Computed values

ωB97M-V//ωB97X-D3(BJ) run on gas-phase dissociative electron attachment e⁻ + Si(iPr)3 → Si(iPr)2⁻ + iPr (remark: not checked against measurements) finished: thermochemical threshold Eth(0 K) = 1.65 eV
r2SCAN on HSE06 geometries run on monoclinic hafnia, (N_O–Hᵢ) defect complex, charge +1, spin 1/2, on the O site with 3 Hf at a mean 2.08 Å, about C1 symmetry, nucleus: Hf with 6 O at 2.03 to 2.21 Å and 1 N at 2.50 Å, 2.5 Å from the atom with the most spin (remark: this charge is never the stable one) finished: spin-up minus spin-down electron count in the atom's Voronoi cell = 0.019 electrons
B2GP-PLYP-D3(BJ)//ωB97X-D3(BJ) run on the gas-phase dissociative electron attachment e⁻ + AsH2Cl → AsH2⁻ + Cl (remark: not checked against measurements) finished: thermochemical threshold Eth(0 K) = 1.94 eV
ωB97X-D3(BJ) run on first-order saddle point on the gas-phase ligand-exchange pathway from BBr₃ + BH₃ to BHBr₂ + BH₂Br, elementary reaction 2 of 2 in the spin-singlet route finished: boron–bromine distance for the bond that the reaction cleaves = 2.92 Å, Mayer bond order of the reaction's scissile B–Br bond = 0.12, boron–hydrogen distance for the bond that the reaction cleaves = 1.74 Å, Mayer bond order of the reaction's scissile B–H bond = 0.18, r(B–H) for the bond made in the reaction = 1.21 Å, Mayer bond order of the B–H bond formed in the reaction = 0.81
r2SCAN + Landauer transport run on substitutional S on Ni sites at the Σ3 (111)[1-10] STGB in CsCl-structured NiAl, number of solute atoms per unit GB area = 1.76 nm⁻² (remark: this method missed its lab check on pure metals' clean boundaries; may not be converged) finished: segregation-induced change in GB specific resistance = 0.449 fΩ m², RA = 1.15 fΩ m², mean electron reflectivity = 55.4 %, conductance per area from the Landauer formula = 0.4820 ×10¹⁵ S/m²
B3LYP-D4/C-PCM run on first Si-N cleavage intermediate (silicon nitride cluster model Si(OH)₃-NH₂, etching species OH⁻, aqueous), 4 further explicit waters, etchant at 1 mol/L, associative path; at this point: adduct finished: Si–N distance to the leaving group = 1.755 Å
LAK ΔSCF on r2SCAN geometries run on amorphous InGaZnO₄ with a low mass density of 4.75 g cm⁻³, O atom (neighbours Ga at 1.76 Å (which has 4 O), Zn at 1.96 Å (3 O), Zn at 1.97 Å (3 O); 2.61 Å from the defect) at an O vacancy holding two H (charge 0; as two H on metals; the missing O was bonded to 1 In and 3 Zn; nearest metals Zn at 1.9 Å, In at 2.0 Å, Zn at 2.1 Å, Zn at 2.9 Å and Zn at 3.1 Å) (remark: not checked against measurements; a learned potential made the glass) finished: O 1s core-level binding energy shift relative to the O average in the defect-free film = -0.58 eV
r2SCAN run on Al atom dissolved interstitially in amorphous Mo₂C, starting positions at the largest voids, after relaxation, mean over sites (remark: not checked against measurements; a learned potential made the glass) finished: formation energy in the Al-rich limit (bulk Al reference) = 0.85 eV
r2SCAN + harmonic transition-state theory run on an O vacancy near the interface of amorphous HfO2 on amorphous Al2O3, 5.5 Å into the amorphous HfO2 from interface 1, total charge +1, reaction: H in the O vacancy → the vacancy + H on a nearby anion (remark: one path at one site in one model; only H's modes are counted; no tunnelling; not checked against measurements) finished: kH/kD for the forward reaction at 125 °C = 1.3, kH/kD for the forward reaction at 400 °C = 1.4, deuterium kinetic isotope effect (kH/kD) for the backward reaction at 125 °C = 3.6, deuterium kinetic isotope effect (kH/kD) for the backward reaction at 400 °C = 2.2
RPBE + Boltzmann transport run on tetragonal Al₂CaZn₂ (No. 139) (remark: the same calculation in r2SCAN missed its lab check) finished: ρa(373 K), phonon-limited = 11.3 μΩ·cm, c-axis phonon-limited resistivity at 373 K = 15.7 μΩ·cm, direction-averaged phonon-limited resistivity at 373 K = 12.5 μΩ·cm
RPBE//rev-vdW-DF2 run on H₂* + F* → HF* + H* on the Si-terminated IrSi(011) surface (b < a < c) finished: Ea relative to separately adsorbed reactants = 1.54 eV
rev-vdW-DF2 run on Mg/1H-NbS₂ monolayer with one upper-face S monovacancy (one Mg atom, no substrate), landing site when arriving from above (remark: the same calculation in r2SCAN+rVV10 missed its lab check) finished: vertical displacement from the sheet midplane, upward positive = 2.28 Å
PBE0-D3(BJ) on r2SCAN+rVV10 geometries run on densified amorphous SiO₂ network, one CO2 molecule, at the bottleneck of one simulation cell, within a ring of 9 Si and 9 O, centered 1.95 Å from the nearest atom of the unperturbed glass, shortest contact C···O 2.35 Å (remark: not checked against measurements; the glass is a bond-switching model) finished: ETS − E_gas for permeation (TS: highest point of the easiest path through the glass, gas: free-gas reference state) = 1.43 eV, migration energy Em (deepest site to the peak of the lowest-barrier path across the glass) = 1.59 eV
ωB97M-V//r2SCAN+rVV10 run on SiCl₂(ads) on a-Al₂O₃, OH site density 7.2 /nm², undissociated, 0.90 molecules/nm² (remark: not checked against measurements; one small patch, and a learned potential made the glass; the surface is metastable, as it has a lower form; at best metastable, as a reacted form is lower in r2SCAN+rVV10; a bond of the surface opens) finished: E_slab+ads − E_slab − E_ads,free = -1.94 eV
PBEsol run on cubic perovskite CaH₃Ni, r²SCAN geometry finished: ballistic-limit conductance per cross-sectional area, current crossing the (001) plane = 0.448 ×10¹⁵ S/m², ballistic-limit conductance per cross-sectional area, current crossing the (110) plane = 0.564 ×10¹⁵ S/m², ballistic-limit conductance per cross-sectional area, current crossing the (111) plane = 0.621 ×10¹⁵ S/m²
ωB97M-V/C-PCM//B3LYP-D4 run on reaction of OH⁻ with GeH(GeH₃)(OH)-H (a germanium cluster model) in water that breaks the Ge–H bond, associative attack at 1 molar etchant, with 3 more water molecules included explicitly (remark: this method missed its lab check; ωB97M-V's barriers for Ge and SiGe are far above those from measured etch rates) finished: Gibbs free energy of activation ΔG‡ at 25 °C for the greatest climb from the reactants or any previously reached minimum = 100.4 kJ/mol, log₁₀(k_TST/s⁻¹) per bond (25 °C, [etchant] = 1 M) = -4.8
RPBE//rev-vdW-DF2 run on the reaction SiH(CH3)3* → Si(CH3)3* + H* on Mo(110) (remark: the path may rise further; it probably has a faster way to split; only an estimate, as no saddle converged) finished: saddle-point energy with respect to the gaseous reactant = 0.76 eV
DD-PBE0 on HSE06 geometries run on beta-gallium(III) oxide, (Ti_Ga–V_Ga) defect complex, charge 0, spin 1, on the Ga site with 4 O at a mean 1.84 Å and the Ga site with 4 O at a mean 1.84 Å, about C2h symmetry, nucleus: O with 2 Ga at 1.98 Å, with the most spin, mean of 2 alike finished: isotropic hyperfine parameter a for ¹⁷O = -23.8 MHz, uniaxial hyperfine constant b of the oxygen-17 nucleus (A∥ = a + 2b) = -68.1 MHz, ¹⁷O NQCC = -14.9 MHz, spin-up minus spin-down electron count in the atom's Voronoi cell = 0.941 electrons
r2SCAN run on an O vacancy holding two H in amorphous In-Zn oxide (In:Zn = 1:2), mean over sites, Fermi level at the conduction band minimum, against ½O2 and ½H2 (remark: a learned potential made the glass; not checked against measurements) finished: ΔEf (charge +2) = 1.74 eV, ΔEf (charge 0) = 3.58 eV
detailed balance with unit sticking on r2SCAN+rVV10//rev-vdW-DF2 run on CH₂CHI on Cu(111) (remark: the same calculation in rev-vdW-DF2 missed its lab check on binding energies) finished: log10 k_des (s⁻¹) at 200 °C = 8.2, log10 k_des (s⁻¹) at 300 °C = 9.5, log10 k_des (s⁻¹) at 400 °C = 10.4
ωB97M-V//PBE0-D3(BJ) run on gas-phase reaction Sc(OtBu)3 + H2O → Sc(OH)(OtBu)2 + tBuOH (remark: not checked against measurements) finished: heat of reaction at 298 K (ΔH, negative if exothermic) = 8.6 kJ/mol, ΔGr at 298 K and 1 bar = 3 kJ/mol, ΔGr at 500 K and 1 bar = -4 kJ/mol, ΔGr at 700 K and 1 bar = -11 kJ/mol
rev-vdW-DF2 run on Al(CH₃)F(ads) on IrAl(110) with Al/Ir termination (remark: this method missed its lab check) finished: formation energy ΔEf with respect to solid aluminum and gaseous CH₄, HF and H₂ = -2.76 eV
r2SCAN+rVV10//rev-vdW-DF2 run on elementary step TiBr₄* + AlI₃* → AlBrI₃* + TiBr₃* on Al-terminated Al₃Ti(110) (remark: this method puts whole depositions too far uphill; may include the slab's own magnetism; the program warned about an electronic state) finished: ΔEr (each adsorbed species calculated separately) = 1.09 eV
harmonic transition-state theory on r2SCAN+rVV10//rev-vdW-DF2 run on the reaction CH2CCHC* + O* → CHCCHC* + OH* on Ir(111) (remark: the same calculation in rev-vdW-DF2 missed its lab check on barriers; a much lower path may exist) finished: log10 of the forward rate coefficient in s⁻¹ per surface site at 200 °C, for unit coverages of the reactants = -3.5, log10 of the forward rate coefficient in s⁻¹ per surface site at 300 °C, for unit coverages of the reactants = -0.5, log10 of the forward rate coefficient in s⁻¹ per surface site at 400 °C, for unit coverages of the reactants = 1.6, common logarithm of the rate constant of the back reaction in s⁻¹ per site, at 300 °C and unit coverages = 2.4
r2SCAN + T-matrix and Boltzmann transport run on C (Fd-3m), Zn on C's site, charge -2, no free-carrier scattering (remark: this method missed its lab check on dopants that give free carriers) finished: κL at 300 K with 1 × 10¹⁷ defects/cm³ = 2320 W m⁻¹ K⁻¹, lattice thermal conductivity κL (300 K, 1e18 defects/cm³) = 2160 W m⁻¹ K⁻¹, lattice thermal conductivity (LTC) with 1 × 10^19 defects/cm^3 at T = 300 K = 1500 W m⁻¹ K⁻¹, 300 K lattice thermal conductivity at a defect density of 1E20 cm-3 = 562 W m⁻¹ K⁻¹
TASK on r2SCAN geometries run on Ia-3 phase of In₂O₃ in which silicon substitutes for 6.25% of the indium atoms (1.9×10²¹ dopants per cm³), periodic neutral impurity centers of point group -3, first coordination shell of 6 O, pristine r2SCAN lattice vectors, non-SOC calculation (remark: not checked against measurements; another form is close in energy, and other methods may prefer it) finished: electron Fermi energy referenced to the conduction band edge = 1.579 eV
rev-vdW-DF2 run on intralayer C interstitial in free-standing monolayer InSe finished: lowest-energy charge state for a mid-gap Fermi level = 0.00 e
r2SCAN run on O interstitial in amorphous Ga-Zn-O (Ga:Zn = 1:1), where the defect of charge 0 is a peroxide species, first O coordinated to Ga at 1.88 Å and Zn at 1.99 Å, second to Zn at 1.98 and 1.98 Å (remark: a learned potential made the glass; not checked against measurements, and a related check on crystals missed; a single hole may be bound too weakly; one site in one model) finished: effective Hubbard correlation energy U of the defect = -0.34 eV
HSE06 on r2SCAN+rVV10 geometries run on wurtzite Al0.75Sc0.25N with Ga on 16.7% of the cation sites, (0001) film at -3% biaxial strain, one quasi-random Al28Sc12Ga8N48 cell, lowest unconstrained path found for polarization reversal in 48 formula units finished: calculated energy band gap (at the transition state) = 4.41 eV
r2SCAN+rVV10 run on Ge(110) surface with all other sites capped by H, band of the rock of GeH3 bonded to Ge (2 modes per cell) at the reacting site before the step GeH3* → GeH* + H2(g) (at two bonded surface atoms (Ge-GeH3 and Ge-H)), cell area 1.4 nm² finished: ω_harm (lowest mode of the band) = 452 cm^-1, harmonic vibrational frequency of the band's highest mode = 464 cm^-1
optB88-vdW//rev-vdW-DF2 run on the reaction Ru(CO)3* → Ru(CO)2* + CO* on Ru(10-15) (remark: the same calculation in rev-vdW-DF2 missed its lab check) finished: transition-state energy relative to the adsorbed reactant = 0.03 eV
r2SCAN run on N-decorated O vacancy near the interface of amorphous Al₂O₃ on amorphous InGaZn₄O₇, 0.1 Å deep in a-Al₂O₃, measured from interface 1 (remark: one site in one model; the glass itself may hold the carrier; includes a wider rearrangement of the stack; the same calculation in HSE06 missed its lab check) finished: ε(+2/+1) − E_VBM, a-InGaZn₄O₇ = 0.69 eV, ε(+2/-1) − E_VBM, a-InGaZn₄O₇ = 0.68 eV